Calculated properties

free pair of neutral antimony and xenon atoms, lowest electronic state found by scalar-relativistic r2SCAN => highest occupied orbital energy (2.4 Å apart) -3.81 eV, highest occupied orbital energy (2.6 Å apart) -3.88 eV, highest occupied orbital energy (2.8 Å apart) -3.99 eV, highest occupied orbital energy (3 Å apart) -4.50 eV, highest occupied orbital energy (3.25 Å apart) -4.98 eV, highest occupied orbital energy (3.5 Å apart) -5.32 eV
fcc Ir(111) / melt-quenched Ta₃SiN₂ (≈ 10 Å) / fcc Ir(111) trilayer, the lowest in energy of 3 small samples, listed from the bottom up, close-packed rows parallel, the two leads aligned by r2SCAN + Landauer transport (remark: this method missed its lab check on sharp joins of pure metals; a learned potential made the glass) => specific resistance 4.54 fΩ m², mean electron reflection probability 89.6 %, Landauer conductance per area 0.1973 ×10¹⁵ S/m²
La on Hf's site in a stack of amorphous HfO2 between Pt(111) electrodes, 2.6 Å from the electrode's outer plane at interface 1, at a site bonded to 6 O, 9.9×10¹³ per cm² by HSE06 (remark: one site in one model; includes another atom's leaving its site; includes a wider rearrangement of the stack; another form of the defect shifts it differently; run without spin; only its sign was checked against measurements) => shift of the electron barrier (positive if the effective work function rises) -0.01 eV
elementary step CHCCHCHCCH* + O* → CHCCHCHCC* + OH* on Mo(111) by rev-vdW-DF2 (remark: not checked against measurements) => reaction energy (each species adsorbed separately) 0.36 eV
free-standing GaSe monolayer with F at the Se site by r2SCAN+rVV10 + SOC (remark: such values missed their lab check) => transition level above valence band (+1/0) 1.20 eV, transition level below conduction band (+1/0) 1.37 eV, transition level relative to the vacuum level (+1/0) -4.86 eV, transition level above valence band (0/-1) 1.63 eV, transition level below conduction band (0/-1) 0.94 eV, transition level relative to the vacuum level (0/-1) -4.43 eV
SiCl₂OCH(CH₂N(CH₃)₂)(CH₃) on the Ni-terminated δ-Ni₂Si(100) surface (b < a < c) by rev-vdW-DF2 => O-Si bond length within the adsorbate 1.66 Å, longest Si-Cl bond length within the adsorbate 2.22 Å
an O vacancy with added 2 F near the interface of amorphous Al2O3 on amorphous InGaZn4O7, 1.9 Å into the amorphous Al2O3 from interface 1 by HSE06 (remark: one site in one model) => net spin moment (charge state +2) 0.00 μB
P42/nmc-phase ZrO₂ with 12.5% Gd and 6.25% Ce cation substitution, compensated by vacancies on 3.12% of the O sites, stress-free, one quasi-random Zr26Gd4Ce2O62 cell by PBEsol (remark: the same calculation in r2SCAN+rVV10 missed its lab check) => energy relative to the monoclinic phase -30.6 meV per formula unit
sapphire (Al₂O₃), Rh_Al by DD-RSH-CAM (remark: less sure for a partly filled d or f shell; the host's gap may be too wide) => transition level above valence band (+1/0) 2.52 eV, transition level below conduction band (+1/0) 7.46 eV, transition level above valence band (0/-1) 6.33 eV, transition level below conduction band (0/-1) 3.65 eV, transition level above valence band (-1/-2) 7.16 eV, transition level below conduction band (-1/-2) 2.82 eV
nitrogen vacancy located in the (11-20) 180° domain wall of wurtzite-structure AlN, the armchair inversion boundary, charge +1, one defect per 107 Å² of wall, wall moving held flat by LDA on r2SCAN+rVV10 geometries (remark: not checked against measurements; uncorrected for its images' field, which can attract the wall) => barrier for the wall to step through the defect (easier direction) 1.735 eV, barrier for the wall to step through the defect (harder direction) 1.735 eV, highest overall climb for the wall to pass the defect (easier direction) 2.172 eV, highest overall climb for the wall to pass the defect (harder direction) 2.188 eV
O-doped Janus 2H-WSSe monolayer, O on the S sublattice, free-standing by r2SCAN+rVV10 => most stable charge with Fermi level in mid gap 0.00 e
B3-type GaN with cation-site occupancies of 25% Mg and 25% Ti, stress-free, one quasi-random Ga24Mg12Ti12N48 cell by r2SCAN+rVV10 (remark: the same calculation in HSE06 missed its lab check) => calculated band gap (counting any defect levels) 1.6 eV
gas-phase elimination of atomic chlorine from MoHCl₃⁺ yielding MoHCl₂⁺ by ωB97M-V//ωB97X-D3(BJ) (remark: not checked against measurements) => dissociation energy at 0 K 3.63 eV
gaseous PH(OSiMe3), name: hydrido(trimethylsiloxo)phosphorus by ωB97M-V//ωB97X-D3(BJ) (remark: not checked against measurements) => adiabatic electron affinity 0.91 eV
amorphous SiOCN with 11% H (modelled as Si40O40N18C10H14), reaction Si-N + H2O → Si-OH + H-N of one molecule with one Si-N bond, at one 1.76 Å bond picked as typical, with the attacked Si bonded to 2 O and 2 N, and the leaving N to 3 Si at angles of 119° and 124° to the bond, before the molecule comes by r2SCAN+rVV10 (remark: the glass is a bond-switching model) => Bader charge of the attacked Si 3.18 e, Bader charge of the leaving N -2.31 e
initially bare Si(100), with buckled dimers (p(2×2)), then modified (added F: 1.7 per nm²), recoil ejection of SiF from the surface, kick along the outward normal to the group SiF as a whole, which has 3 Si-Si bonds to the surface and whose Si lies 1.51 Å below the highest atom, 1.18 nm² cell at 0 K by r2SCAN molecular dynamics (remark: not checked against measurements) => outward kinetic energy left to the SiF once it has escaped (estimated after a recoil of 8.285 eV) 0.80 eV, outward kinetic energy left to the SiF once it has escaped (estimated after a recoil of 8.741 eV) 1.34 eV
antiparallel bilayer of WSi2N4 on MoSi2N4 midway between AbBcBbA BaAcAaB and AbBcBbA CbBaBbC stacking, sites lettered from the bottom, anions in capitals, strained to a common lattice by HSE06-D3(BJ) on r2SCAN+rVV10 geometries (remark: not checked against measurements; sensitive to the layer spacing, which this method didn't relax) => energy relative to AbBcBbA BaAcAaB stacking 48.37 meV per unit cell
a-InZnO (In:Zn = 1:3), O atom (bonded to 1 In and 2 Zn; 3.26 Å from the defect) at an O vacancy (charge 0; the missing O was bonded to 1 In and 3 Zn; nearest metals Zn at 1.7 Å, Zn at 1.9 Å, In at 2.2 Å, Zn at 2.4 Å and Zn at 3.1 Å) by LAK on r2SCAN geometries (remark: such values missed their lab check; a learned potential made the glass; it may ionize in a larger cell) => quadrupole coupling C_Q of ¹⁷O 3.21 MHz
aqueous [Ta(O2)2(OH)2(H2O)]⁻, distorted pentagonal bipyramidal, singlet, ligand bound by 4 O; ligand, in any protonation state: peroxide by ωB97M-V/SMD//B3LYP-D4 with no outer waters => HOMO energy -9.110 eV, LUMO energy (may be a diffuse state) 0.859 eV, continuum solvation energy -337.9 kJ/mol, dipole moment (about the center of mass) 7.53 D
Nb(110) bearing 3.3 terrace Br per nm², etch step *NbBr + *Br → NbBr2(g) (the Nb is an adatom, and takes Br from the terrace), 1.23 nm² cell by RPBE//r2SCAN+rVV10 (remark: not checked against measurements) => reaction energy (to the adsorbed products, before desorption) -0.12 eV
MgO(100) (clean surface), Cl atom (bonded to Si, and to Mg of the surface; Cl-Si 2.27 Å, Cl-surface Mg 2.55 Å; one of 2 alike) of intact adsorbed Si2Cl6, coverage 0.71 per nm² by r2SCAN+rVV10 (remark: a bond of the surface opens) => height above the adsorbate-free surface's top heavy atom 2.6 Å
O vacancy near the interface of amorphous HfO₂ on one-layer WSe₂, 3.2 Å into the amorphous HfO2 from interface 1, total charge +1, reaction: H in the O vacancy → the vacancy + H on a nearby anion by r2SCAN+rVV10 + harmonic transition-state theory (remark: one path at one site in one model; an end point may not be fully relaxed; only H's modes are counted; no tunnelling; not checked against measurements) => kinetic isotope effect on the forward rate, hydrogen over deuterium (at 125 °C) 0.7, kinetic isotope effect on the forward rate, hydrogen over deuterium (at 400 °C) 0.9, kinetic isotope effect on the reverse rate, hydrogen over deuterium (at 125 °C) 1.5, kinetic isotope effect on the reverse rate, hydrogen over deuterium (at 400 °C) 1.4
gaseous ZrF4(SMe2) by PBE0-D3(BJ) => dipole moment 4.87 D, HOMO energy -7.91 eV, calculated HOMO-LUMO gap 7.10 eV, zero-point energy 224.8 kJ/mol, standard entropy at 298 K 464 J/(mol K), harmonic wavenumber of the strongest infrared band 652 cm-1
O vacancy with 2 added H atoms near the amorphous SiO₂/amorphous InGaZnO₄ interface, 5.6 Å into the amorphous SiO2 from interface 1 by r2SCAN (remark: one site in one model; one charge is only metastable; the same calculation in HSE06 missed its lab check) => transition level above valence band of amorphous InGaZnO4 (+2/0) 2.79 eV